First-principles data

LiOH·3H2O (space group P1) | r2SCAN+D4 | magnetic moment per atom 0.00 μB/atom
BaRe(PO4)2 (space group C2/m, #12) | DFT (r2SCAN) | magnetic moment per atom 0.00 μB/atom
CsMn2Be2As3 (space group P4mm, #99) | DFT (r2SCAN) | magnetic moment per atom 0.00 μB/atom
Ti4WSi3 (space group P-31m, #162) | DFT (r2SCAN) | magnetic moment per atom 0.00 μB/atom
Li17Mn7SeO25 (space group C2, #5) | r2SCAN+U (remark: the magnetic order is undecided) | magnetic moment per atom 0.44 μB/atom
KCu2I3 (space group Cmcm, #63) | r2SCAN+rVV10 | magnetic moment per atom 0.00 μB/atom
RbAlF4 (space group P4/mbm) | r2SCAN+rVV10 | magnetic moment per atom 0.00 μB/atom
Ca2MnFeO5 (space group Ima2) | r2SCAN+U | magnetic moment per atom 0.00 μB/atom